Calculated properties

- GeSi3 in P-4m2, Er on Ge's site, an ordered alloy, with chemical potentials relative to the elements of 0 eV for Er and 0 eV for Ge: r2SCAN with HSE06 band edges (remark: not converged with the cell's size; the guest's 4f shell is frozen; not checked against measurements) defect formation energy ΔH_D,q (q = 0, E_F = E_V) 2.64 eV, defect formation energy ΔH_D,q (q = -1, E_F = E_V) 2.83 eV, defect formation energy ΔH_D,q (q = -2, E_F = E_V) 4.31 eV, formation energy ΔE_f with the Fermi level at the center of the bandgap 2.37 eV
- an isolated pair of neutral Sr and Tl atoms, lowest electronic state found, relative to the separate atoms: scalar-relativistic LDA (remark: not checked against measurements; lacks spin-orbit coupling, which matters here) interaction potential at an internuclear distance of 1.1 Å 175.9 eV, interaction potential at an internuclear distance of 1.2 Å 116.9 eV, interaction potential at an internuclear distance of 1.3 Å 79.12 eV, interaction potential at an internuclear distance of 1.4 Å 54.31 eV, interaction potential at an internuclear distance of 1.5 Å 37.69 eV, interaction potential at an internuclear distance of 1.6 Å 26.25 eV
- am-InGaZnO4, O atom (bonded to 1 In and 2 Ga; 2.43 Å from the defect) at an O vacancy (charge +2; the missing O was bonded to 3 In and 1 Ga; nearest metals Ga at 2.1 Å, In at 2.3 Å, In at 2.4 Å, In at 2.5 Å and Zn at 3.1 Å): HSE06 on r2SCAN geometries (remark: such values missed their lab check; a learned potential made the glass; includes a lasting rearrangement of the glass) ¹⁷O NMR quadrupolar coupling parameter C_Q 7.14 MHz
- bare (110) face of molybdenum, inhibitor layer of acetone (bound by acetone → C3H5O* + ½ H2), surface cell area 1.54 nm²: RPBE//r2SCAN+rVV10 (remark: r2SCAN+rVV10 missed its lab check on layers' densities and losses) saturation uptake per unit area, until sites run out or further molecules gain over 1.8 eV less than the first 3.9 molecules per nm²
- ZrAl in No. 63, Al vacancy defect (Vac_Al): r2SCAN + dilute-defect thermodynamics (remark: not checked against measurements; it's magnetic in only some functionals) E_f,eff (low T, stoichiometric composition) 2.17 eV
- alpha-quartz silicon(IV) oxide in No. 154, C–Na defect pair (C_Si–Na_i), charge +1, C1 symmetry, local vibrational mode: the 5th highest of 5, in a phonon gap: r²SCAN (remark: its lab check passed, but had no case like this; may lie within the host's longitudinal optical band) harmonic wavenumber 892 cm-1, harmonic vibrational wavenumber after ¹²C → ¹³C isotopic substitution of the defect's C 886 cm-1
- 4-atom Co nucleus on a Pt(111) substrate, most stable cluster geometry obtained, surface reaction not included: r2SCAN+rVV10 (remark: this method missed its lab check; includes a change of the slab's own moment; the program warned about an electronic state) −E_form per atom of the adsorbed cluster, relative to isolated adatoms (positive = stable) 0.20 eV, detachment energy of one atom to an isolated adatom 0.22 eV
- perovskite-phase GdAlO3, Pnma structure fully optimized at 0 GPa, pseudocubic axes chosen so that a ≤ b ≤ c: PBEsol on r2SCAN+rVV10 geometries (remark: not checked against measurements) average Born effective charge of O along the a axis -2.27 e, mean oxygen dynamical effective charge along the b axis -2.34 e, ⟨Z*_cc⟩ of O -2.34 e
- alpha-beryllium monoxide, oxygen divacancy (Vac_O–Vac_O), ground-state configuration in each charge state: HSE (remark: not checked against measurements) relaxation volume for q = +1, E_F at the VBM -0.4 Å3, V_rel (q = +1, E_F = CBM) 7.6 Å3, strain derivative of the defect formation energy, dE_f/dε, for biaxial tension in the (001) plane, q = +1, E_F at the VBM 64 meV/%, strain sensitivity of the defect formation energy under [100] uniaxial tensile stress, signed minimum over orientations (q = +1, Fermi level at VBM) 18 meV/%, max ∂E_form/∂ε for [100] uniaxial stress, tension positive, maximum taken over orientations, charge state q = +1, ε_F = VBM 27 meV/%
- near-interface Si dangling bond with three C neighbours in SiO2 on the polar 4H-SiC surfaces, 0.8 Å into the 4H-SiC from interface 1, the Si face, (0001), of 4H-SiC against SiO2, total charge 0, reaction: Si-H + NH3 → Si-NH2 + H2: HISS (remark: one path at one site in one model; the bonds that change differ from those named; more than one step, with one saddle converged; not checked against measurements) forward activation energy 1.87 eV, E_TS − E_FS 1.63 eV
- adsorbate-free Ru (0001) facet, Hf atom (bonded to 10 C and 2 Cl, and to Ru of the surface) of intact adsorbed HfCp2Cl2, surface coverage 0.99 nm⁻²: r2SCAN ΔSCF on r2SCAN+rVV10 geometries (remark: not checked against measurements; at best metastable, as a reacted form is lower; less sure for a transition metal in a compound) core-level Hf 4f7/2 binding-energy shift (relative to Hf bonded to 2 Cl and 10 C in gaseous HfCp2Cl2, after adding the adsorbate-free surface's work function) -0.94 eV, initial-state part of the Hf 4f7/2 shift (relative to Hf bonded to 2 Cl and 10 C in gaseous HfCp2Cl2, after adding the adsorbate-free surface's work function) 1.41 eV, final-state (screening) part of the Hf 4f7/2 shift (relative to Hf bonded to 2 Cl and 10 C in gaseous HfCp2Cl2, after adding the adsorbate-free surface's work function) -2.35 eV
- gas-phase reaction PdMe2(tmeda) → PdMe2 + tmeda, tmeda: tetramethylethylenediamine: ωB97M-V//PBE0-D3(BJ) (remark: not checked against measurements) bond strength as the dissociation enthalpy at T = 298 K 177.0 kJ mol⁻¹, G(products) − G(reactants) at 298 K and 1 bar 115 kJ mol⁻¹, G(products) − G(reactants) at 500 K and 1 bar 75 kJ mol⁻¹, G(products) − G(reactants) at 700 K and 1 bar 36 kJ mol⁻¹
- rutile TiO2 with 2 V for Ti and 2 N for O in 8 formula units, lowest arrangement found, stress-free, space group P1, the ideal rutile cell's axes a ≤ b: GGA-PBEsol (remark: not checked against measurements; undoped rutile TiO2 comes out much too soft; includes local shifts around the defects) average polar shift of Ti in the a direction 0.003 Å, polar displacement parallel to b averaged over titanium sites 0.014 Å, c component of the average Ti polar displacement 0.158 Å
- the gas-phase reaction ScF3 → ScF2 + F: ωB97M(2)//PBE0-D3(BJ) (remark: not checked against measurements) bond strength as the dissociation enthalpy at T = 298 K 651.8 kJ mol⁻¹
- pseudomorphic Ni film on Rh(110), 2 ML: r2SCAN+rVV10 (remark: the slab's magnetism may be an artefact) work function, φ 4.23 eV, minimum first-layer–substrate Rh distance 2.61 Å, QTAIM (Bader) charge per atom of the first layer 0.07 e, layer-resolved Hirshfeld spin moment per atom of the top layer, absolute value 0.98 μB, top-layer ε_d relative to E_F -1.60 eV
- gas-phase ion-pair dissociation e⁻ + ZnCl2(NH3) → ZnCl(NH3)⁺ + Cl⁻ + e⁻: CCSD(T)//ωB97X-D3(BJ) (remark: not checked against measurements) thermochemical onset at 0 K 7.21 eV